Calculations on the Ru vacancy at the intrinsic stacking fault on (111) in Ru (Fm-3m) with RPBE on rescaled r²SCAN geometries (VASP) (remark: not checked against measurements) yield an E_seg at the site nearest the fault plane, negative for binding of 0.046 eV and a ΔE_seg (most favorable site near the fault, negative = segregation favored) of -0.082 eV.
Calculations on Ta_Co in CoSi(100) (Co/Si-terminated, site depth 3.0 Å) with r²SCAN+rVV10 on rescaled rev-vdW-DF2 geometries (remark: the same calculation in rev-vdW-DF2 missed its lab check on pure metals; the slab may have a lower magnetic state) yield an E_segr from a like site at 4.3 Å depth to this site (negative if exothermic) of -0.67 eV.
Calculations on Ca on Ga's site at the intrinsic stacking fault on (111) in GaN (F-43m) (charge -1) with DFT (r2SCAN) (remark: not checked against measurements) yield a dopant segregation energy at the site closest to the fault plane, taken from the side of the polar fault with the lower dopant energy, negative values meaning segregation is favored of -0.062 eV.
With HSE06 on r²SCAN geometries (VASP), we obtain for Ti substituting for Si at the (0001) triple Shockley-type stacking fault, (5,3) in Zhdanov notation, in SiC (P63mc) (4H, Zhdanov sequence towards the Si face, q = 0) (remark: not checked against measurements) a segregation energy at the site closest to the fault plane (relative to the bulk cubic site, negative if bound) of 0.078 eV and a segregation energy E_seg from the bulk cubic (k) site to the most favourable site near the fault (negative for binding) of 0.008 eV.
With DFT (r2SCAN), we obtain for Mg_Cu at the (111) extrinsic stacking fault in Cu (Fm-3m) (remark: not checked against measurements) an E_seg at the site nearest the fault plane, negative for binding of -0.028 eV and a ΔE_seg (most favorable site near the fault, negative = segregation favored) of -0.032 eV.